Simulation summary

We ran r²SCAN on ytterbium oxyhydroxide [Pnma] and found that its electron DOS effective mass is 13 m₀, its effective conduction band density of states (300 K) is 1.2e+21 cm⁻³, its splitting between the lowest CB and the next like-spin CB is 0.00 eV, its energy offset to the CBM of the other spin channel is 3.52 eV, its valence-band hole effective mass is 3.7 m₀ and its hole DOS mass mdh is 4.0 m₀.
We ran r²SCAN on lanthanum tantalum oxynitride [Pmc2_1] and found that its electron DOS effective mass is 0.63 m₀, its effective conduction band density of states (300 K) is 1.3e+19 cm⁻³, its energy difference between the first and second conduction bands is 0.57 eV, its valence-band hole effective mass is 2.1 m₀, its hole DOS mass mdh is 3.5 m₀ and its effective density of states for holes at T = 300 K is 1.6e+20 cm⁻³.